Calculated properties

Formula & Symmetry & lab value & Method & Elastic shear modulus [GPa] & E-modulus [GPa] \\
\hline
tetragonal tungstia & #129 & - & r2SCAN+U+rVV10 & 101 & 256 \\
CdIn2SnAs4 & #121 & - & r2SCAN+rVV10 & 27 & 70 \\
CeHf2N4 & #63 & - & r2SCAN & 122 & 309 \\
Sr4Zn3Ge & Pmm2 & - & r2SCAN & 16 & 41 \\
Cu2VO3(PO4) & Cc & - & r2SCAN+U+rVV10 & 37 & 93 \\
pyrite-type PtP2 & Pa-3 & - & r2SCAN+rVV10 & 135 & 329 \\
VMnCoGa & #215 & - & r2SCAN & 97 & 217 \\
Tl2ZnSnS4 & #121 & - & r2SCAN+rVV10 & 17 & 45 \\
clinopyroxene calcium magnesium disilicate & - & shear modulus 63.7 GPa (diopside, 298 K, average over crystal directions), Young's modulus 160.3 GPa (diopside) & r2SCAN+U & 74 & 182 \\
TbSe2 (terbium diselenide) & #14 & - & r2SCAN & 43 & 109 \\
YZn11 & #141 & - & r2SCAN & 54 & 136 \\
RaCoO2 & Cmcm & - & r2SCAN & 29 & 78 \\
Sr3NdMn2O8 & Amm2 & - & r2SCAN & 81 & 204 \\
Cu24Al7Pb & #44 & - & LDA & 55 & 148 \\
AuScO2 & #194 & - & r2SCAN+U+rVV10 & 43 & 118 \\
Y2SbS & #62 & - & r2SCAN & 46 & 115 \\